Cr1 Ru1 Ta2 (Fm-3m) by PBEsol → energy of formation -0.26 eV/atom
Hg1 Se4 Zn3 (R3m) by PET-OMat-S (machine-learned potential) → energy of formation -0.56 eV/atom
Mo4 Ta3 (R-3m) by PBEsol → energy of formation -0.19 eV/atom
Cu6 Ir1 Sc1 (Fm-3m) by r²SCAN+SOC → energy of formation -0.03 eV/atom
NbAu2 (I4/mmm) by RPA@r²SCAN → energy of formation -0.12 eV/atom
NbHf3C4 (Pmmm) by LDA (remark: doubtful: it includes the strain energy of another functional's geometry) → energy of formation -0.98 eV/atom
Cu1 Ru5 (P-62m) by PET-MAD-S 1.6 (machine-learned potential) → energy of formation 0.11 eV/atom
Cr5 Ti1 (C2/m) by HSE06 → energy of formation 0.90 eV/atom
Mg1 O2 Zn1 (Pmmn) by r²SCAN+rVV10 (remark: doubtful: it includes the strain energy of another functional's geometry) → energy of formation -2.35 eV/atom
In2AlGaS4 (C2) by LDA → energy of formation -0.68 eV/atom
barium monoselenide (P63/mmc) by WC (remark: doubtful: it includes the strain energy of another functional's geometry) → energy of formation -2.00 eV/atom; vs experiment: BaSe (Fm-3m): formation enthalpy = -89 kcal/mol, or -1.93 eV/atom (298.15 K)
Sb2 Sc3 Se1 (Immm) by r²SCAN-L → energy of formation -1.27 eV/atom
Ga1 Sn1 Ti2 (I-4m2) by HSE06 → energy of formation -0.41 eV/atom
Be1 Cd1 Ge1 Te4 (I-4) by PBEsol → energy of formation -0.19 eV/atom
Al5 Ti1 Y4 (P4/mmm) by PET-OMat-S (machine-learned potential) → energy of formation -0.38 eV/atom
Hg1 Pb2 S4 Sn1 (Pmm2) by SCAN (remark: doubtful: it includes the strain energy of another functional's geometry) → energy of formation -0.40 eV/atom
C4 Mo2 Ta1 W1 (P3m1) by BLYP (remark: doubtful: it includes the strain energy of another functional's geometry) → energy of formation -0.22 eV/atom
Ge4 Mo1 W1 (C2/m) by LDA (remark: doubtful: it includes the strain energy of another functional's geometry) → energy of formation -0.13 eV/atom
Ca1 Sn1 Zn1 (P63/mmc) by PET-OMAD-S (machine-learned potential) → energy of formation -0.52 eV/atom
Ag3 Sc2 (I4/mmm) by PET-OMat-S (machine-learned potential) → energy of formation -0.28 eV/atom
Ca1 O6 Pb1 Se1 (P312) by RPA@r²SCAN → energy of formation -1.39 eV/atom
Al3 Ge1 Ru4 (Pmmm) by r2SCAN → energy of formation -0.63 eV/atom
Cu1 Ga4 In1 S8 (P-42m) by PET-OMAD-S (machine-learned potential) → energy of formation -0.64 eV/atom
As1 Bi3 Ga3 In1 (R3m) by r²SCAN+SOC → energy of formation -0.05 eV/atom
Mo5 Ti3 (P-4m2) by HSE06 (remark: doubtful: it includes the strain energy of another functional's geometry) → energy of formation -0.04 eV/atom
Ba1 Br1 Se1 (Immm) by SevenNet-0 (machine-learned potential) → energy of formation -1.89 eV/atom
TiWMo2Si8 (P4/mmm) by r2SCAN → energy of formation -0.41 eV/atom
As3 In6 P1 Sb2 (C2) by PET-MAD-S 1.6 (machine-learned potential) → energy of formation -0.31 eV/atom
Rh6 Sb1 Sn1 (Fm-3m) by mBEEF → energy of formation -0.33 eV/atom
Ta2GaC (R-3m) by PBEsol → energy of formation -0.49 eV/atom
Mg1 Pb4 S3 Se2 (I4mm) by PBEsol → energy of formation -0.67 eV/atom
Cl1 Cs1 H1 Rb1 (R3m) by HSE06 → energy of formation -1.12 eV/atom